Simulation summary

* RbLiNpS3 (space group Cmcm): r²SCAN+rVV10 calculated band gap 1.3 eV